Simulation summary

| Crystal | Case | Theory | Remark | Bader atomic charge q(Si) in the electronic ground state [e] | q_Bader(Si) with the core hole (hole charge included) [e] |
|---|---|---|---|---|---|
| Si₀.₅Ge₀.₅(100)-(2×1):H with one H per dimer atom | surface Si atom (bonded to 3 Ge, and to Ti of the adsorbate; 0.1 Å above the adsorbate-free surface's top heavy atom) beside the adsorbed product of the step Si-H* + Ti(OiPr)4 → Si-Ti(OiPr)3* + iPrOH, surface coverage 0.82 nm⁻² | r2SCAN on r2SCAN+rVV10 geometries | one random arrangement of the alloy; the product may have lower forms | 0.07 | -0.71 |